First-principles data

strained cells' stresses (r²SCAN+rVV10) run on MgCu2GeTe4 in I-42m finished: P-wave modulus (AMSET input) = 81 GPa
PBEsol+DMFT at 600 K with no U on the anions, paramagnetic, from the conductivity under 0.5 eV run on Mn2Ba2O5 in Cmcm, double counting: following, bands: pbesol, kelvin: 600, wavelength: 633 (remark: as a metal, which may be false) finished: plasma energy ħω_p from σ_1(ω) below 0.5 eV in dynamical mean-field theory = 0.82 eV